Boltzmann equation in r2SCAN predicts that Ga₂Si₂O₇ in P-1 (temperature: 300) has a mean κ_lat at T = 300 K obtained by solving the phonon Boltzmann equation with r2SCAN force constants of 14.13 W/(m·K), a lattice thermal conductivity along the least conductive direction at 300 K (r2SCAN) of 11.04 W/(m·K), a ratio of maximum to minimum directional lattice thermal conductivity at 300 K from the Boltzmann transport equation with the r2SCAN functional of 1.50, a r2SCAN Boltzmann-equation mean phonon linewidth relative to frequency at 300 K of 1.47 % and a wave-like tunneling fraction of the lattice thermal conductivity at 300 K from the Boltzmann transport equation with r2SCAN of 1.95 %. Boltzmann equation in r2SCAN predicts that kesterite Cu₂ZnSiTe₄ (temperature: 300) has a mean κ_lat at T = 300 K obtained by solving the phonon Boltzmann equation with r2SCAN force constants of 7.82 W/(m·K), a lattice contribution to the thermal conductivity along the least conducting axis at 300 K, calculated by solving the BTE with the r²SCAN functional of 7.73 W/(m·K), a ratio of maximum to minimum directional lattice thermal conductivity at 300 K from the Boltzmann transport equation with the r2SCAN functional of 1.02, a r2SCAN Boltzmann-equation mean phonon linewidth relative to frequency at 300 K of 1.13 % and a wave-like tunneling fraction of the lattice thermal conductivity at 300 K from the Boltzmann transport equation with r2SCAN of 1.04 %. Boltzmann equation in r2SCAN predicts that hexagonal Y₂O₂S in P-3m1 (temperature: 300) has a mean κ_lat at T = 300 K obtained by solving the phonon Boltzmann equation with r2SCAN force constants of 15.85 W/(m·K), a lattice contribution to the thermal conductivity along the least conducting axis at 300 K, calculated by solving the BTE with the r²SCAN functional of 12.55 W/(m·K), a ratio of maximum to minimum directional lattice thermal conductivity at 300 K from the Boltzmann transport equation with the r2SCAN functional of 1.40 and a mean fractional phonon linewidth ⟨Γ/ω⟩ at T = 300 K from r²SCAN of 1.1 %. Boltzmann equation in r2SCAN predicts that Zn5Se4S in I-4 (temperature: 300) has a mean κ_lat at T = 300 K obtained by solving the phonon Boltzmann equation with r2SCAN force constants of 15.63 W/(m·K), a lattice thermal conductivity along the least conductive direction at 300 K (r2SCAN) of 15.2 W/(m·K), a ratio of maximum to minimum directional lattice thermal conductivity at 300 K from the Boltzmann transport equation with the r2SCAN functional of 1.05, a r2SCAN Boltzmann-equation mean phonon linewidth relative to frequency at 300 K of 1.18 % and a wave-like tunneling fraction of the lattice thermal conductivity at 300 K from the Boltzmann transport equation with r2SCAN of 1.04 %.